compound  space group  case  theory  remark  result  experiment
Cs$_{2}$Ac$_{2}$SeS$_{3}$  Pm, no. 6  -  r2SCAN  -  mean high-frequency relative permittivity 4.199; mean long-wavelength refractive index 2.049  -
K2MgSnTe4  I-42m  -  PBEsol  doubtful  mean high-frequency relative permittivity 7.650; mean long-wavelength refractive index 2.766  -
Y$_{4}$ScAlN$_{6}$  C2/m, no. 12  -  AK13  -  mean high-frequency relative permittivity 8.026; mean long-wavelength refractive index 2.833  -
RbLiZnS2  C2/c  -  PBEsol  -  mean high-frequency relative permittivity 4.457; mean long-wavelength refractive index 2.111  -
BAl$_{3}$P$_{3}$Sb  Amm2, no. 38  -  SOGGA  doubtful  mean high-frequency relative permittivity 10.42; mean long-wavelength refractive index 3.228  -
La$_{2}$HfZrO$_{7}$  Cm, no. 8  -  r2SCAN+D3(BJ)-ATM  -  mean high-frequency relative permittivity 3.547; mean long-wavelength refractive index 1.883  -
Sr$_{4}$O$_{2}$I$_{3}$Br  Cm, no. 8  -  r2SCAN  -  mean high-frequency relative permittivity 3.536; mean long-wavelength refractive index 1.880  -
NaIO3  R3c  -  r2SCAN  -  mean high-frequency relative permittivity 3.358; mean long-wavelength refractive index 1.833; double refraction (n$_{e}$ − n$_{o}$) -0.089  NaIO3 (orthorhombic, Pnma): refractive index 1.74 (at 589 nm, greatest principal value)
RbO$_{2}$Cl  Cmcm, no. 63  +1% biaxial strain in the (001) plane  PBEsol  -  mean high-frequency relative permittivity 2.565; mean long-wavelength refractive index 1.601  -
CsYIn$_{2}$I$_{4}$Br$_{2}$  P1, no. 1  -  r2SCAN  -  mean high-frequency relative permittivity 3.851; mean long-wavelength refractive index 1.962  -
AcAgOS  P4/nmm  -  PBEsol  doubtful  mean high-frequency relative permittivity 6.918; mean long-wavelength refractive index 2.630  -
Cd₃AsBr₂Cl  Pm, monoclinic  -  r2SCAN  doubtful  mean high-frequency relative permittivity 4.445; mean long-wavelength refractive index 2.108  -
K$_{2}$AgSb  Cmcm, no. 63  -2.25% uniaxial strain along [100], other dimensions held  PBEsol  doubtful  mean high-frequency relative permittivity 7.598; mean long-wavelength refractive index 2.756  -
SnSi$_{2}$Ge$_{3}$N$_{8}$  Pm, no. 6  -  AM05  -  mean high-frequency relative permittivity 4.903; mean long-wavelength refractive index 2.214  -
Li$_{2}$In$_{2}$STe$_{3}$  C2, no. 5  -  EV93  -  mean high-frequency relative permittivity 6.044; mean long-wavelength refractive index 2.458  -
Y4Te3SeF4  Cm  -  r2SCAN  doubtful  mean high-frequency relative permittivity 6.157; mean long-wavelength refractive index 2.481  -